Compound; Space group; Case; Theory; Remark; Result
tetragonal Ag2BaSb2; P4/nmm, no. 129; -; SevenNet-0 (machine-learned potential); without LO-TO splitting; top optical phonon 147 cm-1
GaAl4As5; I-4m2; (100) surface, 4.0 Å film; vdW-DF3-opt2; doubtful: it includes the strain energy of another functional's geometry; surface energy 0.7 J/m2
monoclinic BaCs2I4; C2/m, no. 12; (010) slab, 7.6-Å-thick slab; SG4; -; calculated smallest direct gap 3.105 eV
rhombohedral TiTl2LiCl6; R-3, no. 148; -; DFT-HSE06; -; largest spin moment on one atom 0.891 μB